* ordered Ge0.75Si0.25 [P2_1/m, no. 11], (001)-oriented surface, 13.0 Å layer with hydrogen surface passivation: r²SCAN surface energy referenced to the bulk and molecular H2 0.296 J/m^2